Simulation summary

We ran HSE06 on a bismuth substitutional on aluminum in a-Al40O60 (remark: this method missed its lab check; a learned potential made the glass) and found that its std. dev. over sites, vertical level vs. VBM, +2 → +1 is 0.52 eV, its std. dev. over sites, vertical level vs. VBM, +1 → 0 is 0.45 eV and its std. dev. over sites, vertical level vs. VBM, -1 → 0 is 0.57 eV. We ran HSE06 on tantalum incorporated on the hafnium site (TaHf) in amorphous O₀.₆₂₅Al₀.₂₅Hf₀.₁₂₅ (remark: this method missed its lab check; a learned potential made the glass) and found that its std. dev. over sites, vertical level vs. VBM, +1 → 0 is 0.25 eV, its std. dev. over sites, vertical level vs. VBM, 0 → +1 is 0.12 eV and its std. dev. over sites, vertical level vs. VBM, -1 → 0 is 0.53 eV. When tungsten incorporated on the hafnium site (WHf) in amorphous O₀.₆₆₆₇Hf₀.₃₃₃₃ is calculated with HSE06 (remark: this method missed its lab check; a learned potential made the glass), the std. dev. over sites, vertical level vs. VBM, +2 → +1 is 0.26 eV, the std. dev. over sites, vertical level vs. VBM, +1 → +2 is 0.17 eV, the std. dev. over sites, vertical level vs. VBM, +1 → 0 is 0.26 eV, the std. dev. over sites, vertical level vs. VBM, 0 → +1 is 0.26 eV and the std. dev. over sites, vertical level vs. VBM, -1 → 0 is 0.23 eV.